Calculated properties

Calculations on the reaction Ru(C6H6)(chd·H)* + H2 → RuH(C6H6)(chd·H)* + H* (with that H on an atom that held the fragment, and then RuC12H16 leaves to the gas) on amorphous SiO2 with 4.1 OH per nm², carrying the product of O-H* + Ru(C6H6)(chd) → O-Ru(C6H6)(chd·H)* (1.45 nm² cell, gas at 10 Pa) with transition-state theory on r²SCAN+rVV10 (remark: not checked against measurements; one patch of a glass that a learned potential made; the precursor's own reaction is doubtful; the reference surface relaxed to a lower form; the slab has a lower form; with estimated vibrations) yield a Arrhenius activation energy of desorption of the gaseous product (250 °C) of 1.27 eV, a log10 of the prefactor of desorption of the gaseous product in s⁻¹ (250 °C) of 19.1 and a log10 of the rate constant of desorption of the gaseous product in s⁻¹ (250 °C) of 6.9.
With transition-state theory on HSE06-D3(BJ)//r²SCAN+rVV10, we obtain for the reaction N-H* + MoCl5 → N-MoCl4* + HCl at a full inhibitor layer of 2,2,6,6-tetramethyl-3,5-heptanedione (enol) (bound by Hthd + NH2* → C11H19O2* + NH3; 1.7 per nm²), less one molecule per cell, on amorphous Si₃N₄ with 4.3 NH₂ and 4.3 NH per 100 Å² of surface (1.16 nm² cell, gas at 10 Pa) (remark: not checked against measurements; its edge-sharing tetrahedra may be unusually reactive; one patch of a glass that a learned potential made; the reference layer relaxed to a lower form; the slab has a lower form; with estimated vibrations) a Arrhenius activation energy of desorption of the gaseous product (400 °C) of 0.94 eV and a log10 of the rate constant of desorption of the gaseous product in s⁻¹ (400 °C) of 9.0.
Calculations on the reaction [C2H5O]* + MoCl5 → Cl* + [C2H5O]MoCl4 at a full inhibitor layer of ethanol (bound by EtOH + OH* → C2H5O* + H2O; 5.4 per nm²) on amorphous Al₂O₃ film surface with an areal OH density of 7.2/nm² (1.11 nm² cell, gas at 10 Pa) with transition-state theory on optB88-vdW//r²SCAN+rVV10 (remark: not checked against measurements; in the adsorbed product the ligand only bridges to the surface; one patch of a glass that a learned potential made; the slab has a lower form; with estimated vibrations) yield a Arrhenius activation energy of desorption of the gaseous product (400 °C) of 1.47 eV and a log10 of the rate constant of desorption of the gaseous product in s⁻¹ (400 °C) of 9.9.
With transition-state theory on optB88-vdW//r²SCAN+rVV10, we obtain for the reaction O-H* + GeH4 → O-GeH3* + H2 on amorphous HfO₂ film surface with an areal OH density of 6.7/nm² (1.19 nm² cell, gas at 10 Pa) (remark: not checked against measurements; one patch of a glass that a learned potential made) a Arrhenius activation energy of desorption of the gaseous product (250 °C) of 0.01 eV and a log10 of the rate constant of desorption of the gaseous product in s⁻¹ (250 °C) of 12.7.